Simulation summary

P63/mmc MoTe2(0001)/Pnnm OsAs2(010) junction; r²SCAN+rVV10; work of separation 0.439 J/m2; shortest nearest-neighbor distance across the interface 3.11 Å; interface dipole potential step ΔV -0.459 eV
P63/mmc Ti3AlC2(0001)/Pnma YAlO3(001) junction, coincidence cell 2; r²SCAN+rVV10; shortest nearest-neighbor distance across the interface 1.99 Å; interface dipole potential step ΔV 1.60 eV